Simulation summary

Within PBEsol, Ta2WVC4 [Pmm2] is found to have an electronic density of states near the Fermi level (within about 0.2 eV) of 0.774 states/eV per atom, a Hill shear modulus of 167.2 GPa, a Hill-averaged Young's modulus of 428.0 GPa, a Poisson's ratio (Hill) of 0.280, a speed of sound (longitudinal, polycrystalline) of 6.559 km s⁻¹ and a S-wave velocity of the polycrystalline material of 3.624 km s⁻¹.
In experiments on MgSe (F-43m), the band gap is 4.05 eV (zinc blende, 300 K). Within HSE06, zinc-blende MgSe is found to have a calculated smallest direct gap of 3.653 eV.
Within PBEsol, Zn5AuCu2 [I4/mmm] is found to have a formation energy per atom of -0.10 eV/atom.
Within HSE06, Co3InN [Pm-3m] (on the lattice of Co3PdN) is found to have a magnetization M of 0.63 μ_B/atom.